First-principles data

Q: What does BEEF-vdW on rescaled rev-vdW-DF2 geometries give for B in a subsurface interstice of the Mo/Si-terminated tetragonal MoSi₂(110) slab (most stable subsurface site at depths of 2.15 to 4.3 Å, 1.9 B per nm²) (remark: the same calculation in rev-vdW-DF2 missed its lab check on pure metals)?
A: The ΔE_abs for BH₃(g) → B(abs) + 3/2 H₂(g) (negative if exothermic) is 0.59 eV and the energy relative to adsorbed B is 0.80 eV.

Task: estimate the r2SCAN+rVV10 on rescaled rev-vdW-DF2 geometries result for interstitial B in the subsurface of Si/Ti-terminated TiSi(210) (axes b < c < a, 1.0 B atoms/nm², most stable site 2.15 to 4.3 Å deep) (remark: the same calculation in rev-vdW-DF2 missed its lab check on pure metals).
Answer: ΔE_abs for BH₃(g) → B(abs) + 3/2 H₂(g) (negative if exothermic) 0.06 eV and energy relative to adsorbed B -0.55 eV